orthorhombic C26H18N4Ni (Cmc21), P = 6 GPa by DD-RSH-CAM → calculated minimum vertical band gap 2.296 eV
Cu2HgGeS4 (P1) by GGA-PBEsol → DOS within ~0.4 eV of EF 0.246 states/eV per atom, relative energy vs. I-42m ordering 79.41 meV/atom
monoclinic Mg5VO6 (C2/m) by GGA-PBEsol → CBM effective mass 0.35 m_e
monoclinic AgCrP2S6 (P2/c), +2.4% [001] uniaxial strain, lateral dimensions fixed by HSE (remark: not the ground state) → magnetization M 0.3 Bohr magnetons per atom
orthorhombic ZrNb2MoS8 (Imm2) by GFN1-xTB (tight binding) → calculated bandgap 0.0 eV
monoclinic In5P2As2Sb (C2) by MACE-MPA-0 (machine-learned potential) → lowest q = 0 optical phonon frequency ν_opt (minus sign if imaginary) 58.68 cm⁻¹
V4Pd (Fmmm), at 12 GPa by MACE-MPA-0 (machine-learned potential) → Voigt–Reuss–Hill shear modulus 60.04 GPa, modulus of elasticity (Hill average) 166.6 GPa, Poisson's ratio (Hill) 0.387, longitudinal wave velocity of the polycrystalline aggregate 6.400 km s⁻¹, vt (polycrystal) 2.745 km s⁻¹, θD^el 393.5 K
orthorhombic Mo3CAs (Cmcm) by r²SCAN → DOS within ~0.2 eV of EF 0.708 states/eV per atom
C26H12F2N2O4 (P21/c), at 0.5 GPa by HISS → calculated minimum vertical band gap 2.668 eV
monoclinic In2Cu3SnSb3 (Cm), +3% uniaxial deformation along [010] by r²SCAN → longest Cu–neighbour distance in the first coordination sphere 2.980 Å, mean lateral strain ε_lat -1.404 %
monoclinic Ni3Pb4 (C2/m) by r²SCAN → calculated bandgap 0.0 eV
orthorhombic SbGaO3 (Pnma) by GGA-PBEsol → enthalpy of formation -1.5 eV/atom
monoclinic CaSbO3 (C2/m) by GGA-PBEsol → bulk modulus 141 GPa
36H-SiC, shear strain of +2.25% between the [0001] and [11-20] directions by HSE → mean nearest-neighbour (NN) spacing 1.875 Å, shortest C–neighbor distance in the first coordination shell 1.875 Å, longest C–neighbour distance in the first coordination sphere 1.891 Å
tetragonal Pb2ZrO2Se2 (I4/mmm) by SevenNet-0 (machine-learned potential) → Voigt–Reuss–Hill shear modulus 35.57 GPa, modulus of elasticity (Hill average) 92.18 GPa, C11 161.4 GPa, C12 82.84 GPa, C13 34.41 GPa, C33 95.03 GPa
trigonal TiMo2S2Se4 (P3m1), -2% uniaxial deformation along [1-100] by HSE06+D3(BJ) → DOS within ~0.2 eV of EF 0.107 states/eV per atom